Calculated properties

monoclinic zirconia, Sr_Zr–C_O complex, charge +1, spin 1/2, on the O site with 3 Zr at a mean 2.09 Å, about C1 symmetry, nucleus: Zr with 7 O at 2.02 to 2.42 Å and 1 C at 2.77 Å, 2.77 Å from the atom with the most spin by DFT-HSE06 (remark: this charge is never the stable one; the isotropic part is numerically unsure by about 3 MHz; the isotropic part lacks core polarization) → ⁹¹Zr principal hyperfine coupling constant of smallest magnitude 2.84 MHz, zirconium-91 principal hyperfine coupling (intermediate in magnitude) 7.18 MHz, ⁹¹Zr principal hyperfine coupling constant of largest magnitude 8.03 MHz
ordered Hf0.5Zr0.5O2 in Pc, #7, Si_Hf–Al_Hf complex, polar orthorhombic phase, Hf and Zr in alternate (001) planes, charge 0, spin 1/2, about C1 symmetry, nucleus: Zr with 7 O at 2.02 to 2.37 Å, 2.15 Å from the atom with the most spin by DFT-HSE06 (remark: a lower, rearranged state exists; the isotropic part is numerically unsure by about 3 MHz; the isotropic part lacks core polarization) → ⁹¹Zr principal hyperfine coupling constant of smallest magnitude 6.18 MHz, zirconium-91 principal hyperfine coupling (intermediate in magnitude) 7.74 MHz, ⁹¹Zr principal hyperfine coupling constant of largest magnitude 8.23 MHz